Within DFT (r2SCAN), a nearest-neighbor S_N–H_i pair in zincblende BN (charge 0, atom: S with 4 B at 1.77 to 2.00 Å, part of the defect) is found to have a Bader charge of S (ground state) of -1.32 e.
A nearest-neighbor V_S–V_S pair in zincblende ZnS in F-43m, #216 (charge +2, atom: S with 4 Zn at 2.26 to 2.42 Å, 3.8 Å from the defect) was studied in DFT (r2SCAN), where its Bader charge of S (ground state) equals -0.93 e and its change in the Bader charge of S (from the perfect crystal) equals 0.01 e.
Within r2SCAN on r2SCAN+rVV10 geometries, an S atom (bonded to 2 C, and to Ti of the surface) of intact adsorbed thiophene on clean (101) face of TiO2 in the anatase structure (coverage 0.86 per nm²) is found to have a Bader charge of S (ground state) of 0.21 e, a Bader charge of S (with the core hole, counting its charge) of 0.01 e and an adsorbate's gain of Bader electrons with the core hole (which overstates the charge transfer) of 0.12.
Within DFT (r2SCAN), migration of the sulfur interstitial in TiAl3 in I4/mmm, #139 (at the highest saddle for diffusion in three dimensions, S next to 4 Al and 1 Ti, host Al displaced off the lattice sites) is found to have a Bader charge of S of -2.09 e and a Bader volume of S of 21.1 Å³.